crystal, symmetry, functional, result
C13H13NO6, #2, r²SCAN+rVV10, effective mass m_n* for electrons 11° away from [110] 3.5 m_0; effective mass m_n* for electrons 9° away from [1−10] 10 m_0
MnSe4V2, #12, r²SCAN, electron effective mass m_e* at 4° from c 2.6 m_0; effective mass of electrons along the crystallographic b axis 5.5 m_0; electron effective mass at 4° from the normal to the bc plane 9.5 m_0
CoGaS7Tb3, #173, r²SCAN, in-plane (ab) electron effective mass 27 m_0; effective electron mass in the c direction 3.1 m_0
berthierite (FeSb2S4), Pnma, r²SCAN, effective mass of electrons along the crystallographic b axis 0.97 m_0; electron effective mass along [100] 1.8 m_0; effective electron mass in the c direction 5.0 m_0
Br5Cs2FPa, #107, r²SCAN+rVV10, in-plane (ab) electron effective mass 6.2 m_0
Rb2Se4SrTh, #10, r²SCAN+rVV10, effective mass of electrons along the crystallographic b axis 0.51 m_0; conduction-band effective mass along the [101] axis 0.67 m_0; effective mass m_n* for electrons 4° away from [10−1] 3.2 m_0
NiO6PbSe2, #36, r²SCAN+U, effective mass of electrons along the crystallographic b axis 4.5 m_0; electron effective mass along [100] 4.8 m_0; effective electron mass in the c direction 5.5 m_0
CrO7P2Ra, #2, r²SCAN+U, electron effective mass along [100] 17 m_0
Cl5HgNp, #2, r²SCAN+rVV10, m_e* at 13° from the ab-plane normal 7.7 m_0; effective mass m_n* for electrons 13° away from [110] 26 m_0; electron effective mass at 23° from the normal to the bc plane 44 m_0
F7GeTa, #11, r²SCAN+rVV10, m_e* at 11° from the ab-plane normal 5.1 m_0; effective mass of electrons along the crystallographic b axis 6.1 m_0; m_e* (11° from [100]) 19 m_0
Cu2O4PrY, #164, r²SCAN, in-plane (ab) electron effective mass 0.72 m_0; effective electron mass in the c direction 0.87 m_0
Sb2SiSr5, #62, r²SCAN+rVV10, effective mass of electrons along the crystallographic b axis 0.61 m_0; effective electron mass in the c direction 0.87 m_0; electron effective mass along [100] 1.2 m_0